{"compound": "In adatom on freestanding monolayer 1T-PtSe₂", "method": "hybrid DFT (HSE06)", "remark": "the spin is unsure; such sites, shapes and spins missed their lab check", "overall spin moment when the charge is -1 [μB]": 2}
{"compound": "a Si dangling bond (backed by two Si and one O) near the interface of Al-doped HfO2/SiO2 on Si(001)", "system": "0.6 Å into the Si from interface 1, the upper (001) face of Si against SiO2", "method": "hybrid DFT (HSE06)", "remark": "one site in one model", "net spin magnetic moment in charge state +1 [μB]": 0.00, "Si–O bond length, the shortest bond of the Si atom, in charge state +1 [angstrom]": 1.598, "q_IAO(Si), charge state +1 [e]": 0.86}
{"compound": "interstitial H near the interface of nitrided SiO2 on 4H-SiC(11-20)", "system": "5.3 Å into the 4H-SiC from interface 2, bonded to 1 C + 1 Si at charge +1, bonded to 4 Si at charge -1", "method": "hybrid DFT (HSE06)", "remark": "one site in one model", "net spin magnetic moment in charge state 0 [μB]": 1, "q_IAO(H), charge state 0 [e]": 0.02, "largest atomic Hirshfeld spin population, on H, charge state 0 [μB]": 0.27}
{"compound": "Ag on Te's site in free-standing monolayer 2H-MoTe2", "method": "hybrid DFT (HSE06)", "remark": "such sites, shapes and spins missed their lab check", "overall spin moment when the charge is -1 [μB]": 2, "d(Ag–Mo) to the nearest neighbour at q = -1 [angstrom]": 2.83, "Bader partial charge on the Ag atom, cell charge -1 [e]": -0.07}